{"compound": "TaVW4Mo2", "space_group": "P-4m2", "system": "neutral W vacancy (Vac_W) (site 3 of 3), 32-atom cell", "method": "GGA-PBEsol", "N(E) within ~0.4 eV of E_F [states/eV per atom]": 0.609}
{"compound": "Sn2Pt2SSe7", "space_group": "Cm", "system": "isolated sheet, 2 layers", "method": "r2SCAN meta-GGA", "m_h* (harmonic average over directions) [m0]": 0.435}